Calculated properties

a-InGaZnO₄ cooled at a rate of 3 × 10¹² K/s, In atom (bonded to 5 O at 2.07 to 2.21 Å), quenched structure 5, no defects by r²SCAN (remark: such values missed their lab check, which had only other elements; a learned potential made the glass) => quadrupole coupling constant C_Q of ¹¹⁵In 276 MHz, electric field gradient asymmetry parameter 0.73